DFT results

At the HSE06+D3(BJ) level, monoclinic C2H8IN in C2/m shows a mean atomic volume of 11 Å^3/atom.